{"formula": "tetragonal TaNi2Si2", "sg": "I4/mmm", "xc": "GGA-PBEsol", "bulk modulus K [GPa]": 218}
{"formula": "TaNbN2", "sg": "Cmc21", "xc": "GGA-PBEsol", "bulk modulus K [GPa]": 351}
{"formula": "hexagonal Ti2RhPtGa2", "sg": "P-6m2", "xc": "SevenNet-l3i5 (machine-learned potential)", "bulk modulus K [GPa]": 171}
{"formula": "monoclinic SnSi5", "sg": "P2/m", "xc": "PET-OMAD-S (machine-learned potential)", "bulk modulus K [GPa]": 76}
{"formula": "trigonal BaH2CdO2Cl2", "sg": "P3m1", "xc": "GGA-PBEsol", "bulk modulus K [GPa]": 42}
{"formula": "rhombohedral CGeSi3", "sg": "R3m", "xc": "GGA-PBEsol", "bulk modulus K [GPa]": 96}
{"formula": "orthorhombic Mg2Pd2Al", "sg": "Immm", "xc": "MACE-MPA-0 (machine-learned potential)", "bulk modulus K [GPa]": 80}
{"formula": "tetragonal Y5LiS8", "sg": "I-4", "xc": "GGA-PBEsol", "bulk modulus K [GPa]": 80}